First-principles data

Within r²SCAN, Sc5Si2Sb2 (Cmce) is found to have a root-mean-square Fermi velocity of 2.00 10⁵ m/s, a plasma frequency along a of 1.31 eV, a plasma frequency along b of 2.19 eV and a plasma frequency along c of 2.04 eV.